First-principles data

formula  symmetry  theory  remark  formation enthalpy [eV/atom]
Co₃Ir₅  #123  HSE06 hybrid DFT  -  -0.05
FeGeO3  Pmma  HSE06 hybrid DFT  doubtful: it includes the strain energy of another functional's geometry  -1.61
PbS₆SeZn₆  #160  WC  -  -0.69
Al₆MoZr  #123  RPA@PBEsol  doubtful: it includes the strain energy of another functional's geometry  -0.40